Computed values

When iodine trapped by the tantalum vacancy in hexagonal tantalum(III) nitride (TaN) in No. 187 (I coordinated by 6 N and 8 Ta) is calculated with r²SCAN, the nearest I–N separation is 2.42 Å, the nearest I–Ta separation is 2.88 Å and the distance from I to the nearest ideal Ta lattice site (vacant) is 0.00 Å.